DFT results

We ran PBEsol on r²SCAN geometries on Re_Pd in Pd₂Si (P6̄2m) (most stable of the symmetry-inequivalent sites) (remark: not checked against measurements) and found that its solution energy of Re relative to bulk Re and bulk Pd is 2.43 eV.
We ran PBEsol on r²SCAN geometries on Crᵢ in IrSi (Pnma) (remark: not checked against measurements) and found that its E_sol(Cr) vs. bulk Cr is 2.07 eV.